According to GGA-PBEsol, LiAg2Cd (110) [#123] (t_film = 6.8 Å) has a work function φ of 4.0 eV.

According to GGA-PBEsol, the (010) surface of TiIrO4 [Cmmm] (9.7 Å film) has a work function φ of 5.8 eV.

At the GGA-PBEsol level, Au5CuSn6 (10-10) [#164] (t_film = 7.5 Å) shows a work function φ of 4.3 eV.

According to GGA-PBE, HfTaC2 (11-20) [#166] (t_film = 4.8 Å) has a work function φ of 3.8 eV.

At the GGA-PBE level, the (101) surface of CoNiSi4 [P4/mmm] (6.2 Å film) shows a work function φ of 5.0 eV.

According to r2SCAN meta-GGA, FeCo2Ni2 (100) [#12] (t_film = 14.2 Å) has a work function φ of 4.6 eV.

At the r2SCAN meta-GGA level, Ni3Al4 (001) [#12] (t_film = 4.6 Å) shows a work function φ of 4.5 eV.

At the DFT-LDA level, the (100) surface of Cr3GeN [P-421m] (10.6 Å film) (remark: doubtful) shows a work function φ of 3.6 eV.

According to GGA-PBE, the (010) surface of TiTaSi4 [Amm2] (3.5 Å film) has a work function φ of 4.8 eV.

At the PBE+D3(BJ) level, AuLiGa (110) [#216] (t_film = 10.6 Å) shows a work function φ of 3.5 eV.

At the PBEsol+SOC level, a (0001)-oriented film of Ru (thickness of about 9 Å, with substitution of the outermost Ru by Rh) shows a work function φ of 5.2 eV.

According to DFT-LDA, an ultrathin sheet of GaSbSe2Te [#160] (N = 3 layers) (remark: doubtful) has a work function φ of 5.5 eV.

At the AM05 level, SrCa (110) [#123] (t_film = 14.4 Å) shows a work function φ of 2.6 eV.

According to GGA-PBEsol, MnS2 (001) [#227] (t_film = 7.0 Å) has a work function φ of 5.5 eV.

According to r2SCAN meta-GGA, TiCd (100) [#129] (t_film = 10.0 Å) has a work function φ of 3.6 eV.

At the GGA-PBE level, the (001) surface plane of ullmannite (NiSbS) (t_film = 8.9 Å) shows a work function φ of 4.6 eV.